Simulation summary

r2SCAN run on Ti3Hf2Ge4 (#14), (30-2) slab finished: surface energy γ = 1.96 J m⁻²
r²SCAN+rVV10 run on NbBrCl4 (P-1), (011) surface finished: surface energy γ = 0.14 J m⁻²
PBEsol run on MgPt3 (Pm-3m), (221) surface finished: surface energy γ = 1.95 J m⁻²
r2SCAN run on BiPr3O4Br4 (#25), (011) slab finished: surface energy γ = 0.58 J m⁻²
r²SCAN+rVV10 run on ZrCu2Te3 (#12), (60-1) slab finished: surface energy γ = 0.42 J m⁻²
r2SCAN run on Co2La2Te (#194), (0001) slab finished: surface energy γ = 0.86 J m⁻²
r2SCAN run on V2C (#60), (110) slab finished: surface energy γ = 3.34 J m⁻²
r2SCAN run on SnSi26C27 (#216), (110) slab finished: surface energy γ = 3.10 J m⁻²
r2SCAN run on RuCoNb (#194), (11-20) slab finished: surface energy γ = 2.56 J m⁻²
r2SCAN run on Al3VZr2 (#166), (21-31) slab finished: surface energy γ = 2.03 J m⁻²
r²SCAN+rVV10 run on Rh3LuC (#221), (100) slab finished: surface energy γ = 2.24 J m⁻²
r2SCAN run on Zr5HfN5 (#12), (201) slab finished: surface energy γ = 2.01 J m⁻²
r2SCAN run on Ga8Ag16B8Se31S (#1), (01-1) slab finished: surface energy γ = 0.29 J m⁻²
r²SCAN+rVV10 run on HgCuSe2 (#122), (110) slab finished: surface energy γ = 0.48 J m⁻²
r²SCAN+rVV10 run on Ga4GeAs2S (#121), (102) slab finished: surface energy γ = 0.85 J m⁻²
r2SCAN run on Pr5Eu (Cmmm), (100) surface finished: surface energy γ = 0.78 J m⁻²